Calculated properties

hybrid DFT (HSE06) predicts that tetragonal Zn2SrAs2 [I4/mmm, No. 139] has a theoretical smallest direct gap of 1.188 eV.